First-principles data

Ga4P2AsSb (Amm2) by GFN1-xTB (tight binding) => incompressibility 63 GPa
WS2, sheet by SCAN => ionization potential (IP) 5.9 eV
GaAlP2 (P-4m2) by LDA => enthalpy of formation -0.5 eV per atom
CdCrSSe (R3m) by PBEsol => average volume per atom 19 Å³/atom
monoclinic YScN2 (#8) by HSEsol (remark: doubtful: it includes the strain energy of another functional's geometry) => energy relative to the C2/m ordering -4.952 meV/atom
cubic CoCuAl (#216), biaxial ε∥ = +1.5%, (111) plane by SCAN (remark: doubtful: the cells may be in different spin or electronic states, so their differences needn't come from the stated change) => mean density of states in a window of roughly ±0.2 eV centred on EF 0.581 states/eV per atom, mean Fermi speed 6.610 10⁵ m/s, degree of spin polarisation around EF -31.14 %, maximum site-projected spin moment 1.615 μ_B
tetragonal TaWC2 (#123) by PET-OMat-S (machine-learned potential) => G_Hill 166.4 GPa, VRH Young's modulus 429.1 GPa, single-crystal elastic constant C11 547.1 GPa, single-crystal elastic constant C12 287.1 GPa, single-crystal elastic constant C13 175.6 GPa, single-crystal elastic constant C33 687.0 GPa
rhombohedral BiRuFe2O6 (#146) by CHGNet 0.3.0 (machine-learned potential) => single-crystal elastic constant C44 29.53 GPa, Poisson's ratio (Hill) 0.364, speed of sound (longitudinal, polycrystalline) 4.380 km/s, polycrystalline transverse sound velocity 2.026 km/s, θD^el 295.5 K
rhombohedral YLuO3 (#161) by PBEsol => softest optical mode frequency at q = 0 (negative if unstable) 125.0 cm-1
hexagonal MoSSe (#187), at 3 gigapascals by MS2 => computed lowest direct bandgap 0.984 eV
monoclinic PdPtGeSi (#6), same cell size and shape as NiPtGeSi by PBE => computed bandgap energy 0.0 eV
rhombohedral Hf8O13 (#148) by PET-MAD-S 1.6+D3(BJ) (machine-learned potential) => average volume per atom 14 Å³/atom
tetragonal ordered Mg0.5Zn0.5F2 (#141), at 7.5 gigapascals by PBE (remark: doubtful) => mh* (harmonic average over directions) 2.442 m_e
monoclinic Sr2PbSnO6 (#12), biaxial ε∥ = +4.5%, (001) plane by optB88-vdW => total energy per atom referenced to zero strain 31.52 meV/atom, direction-averaged in-plane stress σip (positive for tension) 7.297 GPa
orthorhombic InSnO3Br (#47) by MACE-MPA-0 (machine-learned potential) => enthalpy of formation -1.2 eV per atom
monoclinic WMo3S5Se3 (#6), +1% uniaxial deformation along [010] by PBE+D3(BJ) => softest optical mode frequency at q = 0 (negative if unstable) 30.48 cm-1, mean clamped-ion dielectric constant 13.06, static refractive index n(0) averaged over directions 3.614
orthorhombic Sn2SbTaO6 (#25) by rev-vdW-DF2 => average volume per atom 16 Å³/atom
rhombohedral SbFeO3 (#161), without spin polarization by PBE+U (remark: doubtful: it includes the strain energy of another functional's geometry) => ΔE relative to the FM-initialized calculation 1432 meV per Fe atom
rhombohedral BeZnS2 (#160), biaxial ε∥ = +2%, (0001) plane by PBE+U => computed bandgap energy 3.1 eV
orthorhombic HfZr2TiO8 (#21) by LAK (remark: doubtful) => mh* (harmonic average over directions) 2.879 m_e
tetragonal InGaAl2P4 (#111), -1.2% uniaxial deformation along [001] by PBEsol+SOC => computed lowest direct bandgap 1.532 eV
hexagonal HfAl (#187), -1% uniaxial deformation along [1-100] by PBEsol => mean density of states in a window of roughly ±0.2 eV centred on EF 1.077 states/eV per atom, mean Fermi speed 3.775 10⁵ m/s, total energy per atom referenced to zero strain 0.186 meV/atom, σ (uniaxial, tension positive) -0.469 GPa
AuSbBiCl (P3m1) by PBE+D3(BJ) => average volume per atom 25 Å³/atom
tetragonal LaTiO2Te (#123) by MACE-MPA-0 (machine-learned potential) => softest optical mode frequency at q = 0 (negative if unstable) -427.2 cm-1